First-principles data

At the optB88-vdW//rev-vdW-DF2 level, the reaction Ru(EtCp)(dmpd)* → Ru(EtCp)* + dmpd* on Ru(10-15) precovered with 5.9 O per nm² (1.69 nm² cell, dmpd: 2,4-dimethylpentadienyl) (remark: the same calculation in rev-vdW-DF2 missed its lab check on clean surfaces' barriers; the barrier may be far too high, as the path may not begin at the reactant's lowest pose; the layer rearranges into a higher form than its reference, and a lower one may exist; the search may have missed a lower arrangement of the layer) shows a TS energy vs. gas-phase reactant of -2.67 eV.
According to G0W0@ωB97X-D3(BJ)//ωB97X-D3(BJ), gaseous WF3Cl (name: chlorotrifluorotungsten) (remark: not checked against measurements; a ground state's spin is unsure) has a binding energy of occupied level 13, counted from the highest, with levels of like energy grouped of 37.6 eV.
At the DD-r2SCAN level, a nickel-for-aluminum substitution (Ni_Al) in corundum (Al2O3) (net spin 1 μB at charge 0 and 2 μB at charge -1) (remark: a lower electronic state was found; such values missed their lab check) shows a 0 K emission peak width (FWHM) for capture of a CBM electron by the 0 charge state of 0.82 eV and a PL band width W(0 K) for hole capture by the -1 state of 0.66 eV.
At the DFT (r2SCAN) level, an O atom (bonded to 3 Ga; 2.89 Å from the defect) at an O vacancy holding one H (charge -1; as H on metal; the missing O was bonded to 2 In and 1 Ga; nearest metals In at 1.9 Å, In at 2.1 Å, Ga at 2.4 Å, Ga at 3.3 Å and Ga at 3.4 Å) in a-InGaZnO (In:Ga:Zn = 3:2:1) (remark: not checked against measurements; a learned potential made the glass; it may ionize in a larger cell; metals trap two of the electrons, and in HSE06 such forms are almost never as stable as charge +1; without the cell's charged background, about 0.2 eV higher per unit of positive charge; with the core hole its sign may differ) shows an O 1s binding energy shift without final-state effects, relative to the O average in the defect-free film of 0.04 eV and an initial-state contribution to the O 1s binding energy shift, referenced to the same atom with no defect present of -0.28 eV.
According to transition-state theory with Eckart tunneling on ωB97M-V//ωB97X-D3(BJ), the ligand-exchange pathway from SiH2I2 + TiCl4 to SiHClI2 + TiHCl3 in the gas phase (remark: not checked against measurements; part of the path wasn't followed, so the barrier may be higher) has a common logarithm of the high-pressure limiting rate coefficient in cm³ molecule⁻¹ s⁻¹ at 100 °C of -30.8, a common logarithm of the high-pressure limiting rate coefficient in cm³ molecule⁻¹ s⁻¹ at 200 °C of -27.5, a common logarithm of the high-pressure limiting rate coefficient in cm³ molecule⁻¹ s⁻¹ at 300 °C of -25.3 and a common logarithm of the high-pressure limiting rate coefficient in cm³ molecule⁻¹ s⁻¹ at 400 °C of -23.8.
According to DD-r2SCAN, a silicon-for-indium substitution complexed with a zinc-for-indium substitution (Si_In–Zn_In) in bixbyite In2O3 (#206) (in its lowest form at each charge) (remark: not checked against measurements) has a defect relaxation volume for q = 0 of -11.4 Å³, a minimum dE_f/dε over defect orientations for biaxial tensile strain in the (001) plane, charge state 0 of 48 meV/%, a largest (most positive or least negative) strain derivative of the formation energy among defect orientations, (001) biaxial tension, q = 0 of 189 meV/%, a strain sensitivity of the defect formation energy under [110] uniaxial tensile stress, signed minimum over orientations (q = 0) of -1 meV/% and a highest slope of formation energy vs. tensile strain among defect orientations, uniaxial stress along [110], charge 0 of 77 meV/%.
According to PBEsol on rescaled r2SCAN geometries, an isolated [001] wire in vacuum, 0.86 nm in diameter, of IrSi (#62) (26 atoms per repeat, as Ir13Si13) (remark: not checked against measurements) has a formation energy per atom relative to the parent bulk crystal at 0 K of 0.994 eV per atom and an excess energy normalized by the nominal surface area at 0 K of 2.44 J m⁻².
At the hybrid DFT (HSE06) level, a nitrogen-for-oxygen substitution complexed with an yttrium-for-hafnium substitution (N_O–Y_Hf) in HfSiO4 (#141) (charge 0, spin 1, about Cs symmetry, nucleus: O with 1 Si at 1.63 Å and 2 Hf at 2.13 to 2.29 Å, 2.59 Å from the atom with the most spin, mean of 2 alike) shows a ¹⁷O isotropic hyperfine coupling constant of -8.81 MHz, an axial component of the ¹⁷O hyperfine tensor, (A∥ − A_iso)/2 of -5.97 MHz, a nuclear quadrupole coupling constant of ¹⁷O of -2.49 MHz, a η_EFG of 0.78, a local spin population from Voronoi analysis of 0.064 electrons and a s contribution to the site's PAW-sphere spin magnetisation of 0.003 electrons.
At the HISS level, C_O with added H near the a-Al2O3/a-InGaZn4O7 interface (6.6 Å into the amorphous InGaZn4O7 from interface 1) (remark: one site in one model; the passivant doesn't stay bonded at the defect; includes a wider rearrangement of the stack; not checked against measurements) shows an energy released on binding a free H atom, with the Fermi level at the conduction-band minimum of amorphous InGaZn4O7 of 3.09 eV.
At the r2SCAN+rVV10 level, WF6 adsorbed on fluorinated hexagonal La2O3(0001) with 15.0 F per nm² (coverage 0.83 per nm², intact) (remark: one of several forms of this termination; the surface is metastable, as it has a lower form) shows a slab deformation energy of 0.44 eV, an adsorbate deformation energy of 1.34 eV, an E_int between the deformed adsorbate and surface of -2.54 eV and a ΔEc,nl on adsorption (nonlocal dispersion term) of -0.44 eV.
According to DFT (r2SCAN), F on O's site in amorphous In-Ga-Zn oxide (In:Ga:Zn = 1:3:2) (at an O site originally bonded to Ga at 1.82 Å, Ga at 1.88 Å, Zn at 1.94 Å) (remark: a learned potential made the glass; not checked against measurements; one site in one model) has a Fermi level, counted upwards from the conduction band minimum, at which the ion takes two electrons and parts into a neutral O vacancy and a distant ion (charge +1) of 0.37 eV.
At the HSE06 on r2SCAN geometries level, an O atom (bonded to 2 Ga and 1 Zn; to 2 Ga without the defect; 3.32 Å from the defect) at an O vacancy holding one H (charge +1; as H on metal; the missing O was bonded to 2 Ga and 1 Zn; nearest metals Ga at 2.1 Å, Zn at 2.4 Å, Ga at 2.5 Å, Ga at 2.6 Å and Zn at 3.2 Å) in amorphous ternary oxide containing gallium and zinc in a mole ratio of 2 to 1 (remark: such values missed their lab check; a learned potential made the glass) shows an electric quadrupole coupling constant C_Q of the O-17 nucleus of 5.38 MHz.
At the HSE06-D3(BJ)//r2SCAN+rVV10 level, the etch step F2(g) → F (on 1 S) + F (on 1 Zn) (F2 breaking its F-F bond) on bare zinc-blende ZnS(110) (1.22 nm² cell) (remark: not checked against measurements) shows a ΔE from the separated reactants to the product of -3.23 eV.
At the PBEsol ΔSCF on r2SCAN+rVV10 geometries level, a Cl atom (in Cl4Ta; bonded to Ta, and to Hf of the surface) of the adsorbed product of the step O-H* + TaCl5 → O-TaCl4* + HCl on surface-hydroxylated m-HfO2(001) (7.6 OH_br/nm²) (coverage 0.95 per nm²) (remark: not checked against measurements; the product may have lower forms) shows a Cl 2p3/2 binding energy shift with respect to the mean Cl bonded to Ta in the free TaCl5 molecule (5 atoms) of -2.08 eV.
According to RPBE//r2SCAN+rVV10, the removal of one surface atom as Au(g) on initially unpassivated gold (111) surface with fluorine adsorbed to an areal density of 6.9 atoms/nm² (0.87 nm² cell) (remark: not checked against measurements; a rebuilt layer, which a real surface needn't reach; an upper bound) has a lowest-energy removal cost among the sites examined, any ligands taken off the surface of 2.45 eV.
At the HSE06 ΔSCF on r2SCAN+rVV10 geometries level, a C atom (bonded to 3 H and Al; C-Al 1.99 Å) of intact adsorbed AlMe2Cl on surface-hydroxylated m-ZrO2(-111) (4.5 OH_br/nm²) (coverage 0.75 per nm²) (remark: its lab check passed, but had no case like this; partly dissociated, with a bond stretched by over 18%; a bond of the surface opens) shows a C 1s binding energy (referenced to the vacuum level of the adsorbate-free surface, calibrated to one measured line) of 288.08 eV.